Calculated properties

- gas-phase dissociative electron attachment e⁻ + ZrCl(OMe)3 → ZrCl(OMe)2 + OCH3⁻: r2SCAN-D4//ωB97X-D3(BJ) (remark: not checked against measurements) thermochemical threshold energy at 0 K 3.28 eV